First-principles data

According to r2SCAN + T-matrix and Boltzmann transport, a Pb_In center in IGZO (ZnInGaO₄) [R3m] (ordered host, 1×10²⁰ defects per cm³ in charge state +1, excluding free-carrier scattering) (remark: this method missed its lab check on dopants that give free carriers; the defect's scattering is probably a little low; the real, disordered material conducts heat much less well) has an average inverse relaxation time for phonon-defect scattering at 0.5 THz (force-constant change ΔK only) of 0.0037 ns⁻¹, an average inverse relaxation time for phonon-defect scattering at 1 THz (force-constant change ΔK only) of 0.048 ns⁻¹, an average inverse relaxation time for phonon-defect scattering at 1.5 THz (force-constant change ΔK only) of 0.22 ns⁻¹, an average inverse relaxation time for phonon-defect scattering at 2 THz (force-constant change ΔK only) of 0.59 ns⁻¹, an average inverse relaxation time for phonon-defect scattering at 3 THz (force-constant change ΔK only) of 22 ns⁻¹ and an average inverse relaxation time for phonon-defect scattering at 4 THz (force-constant change ΔK only) of 14 ns⁻¹.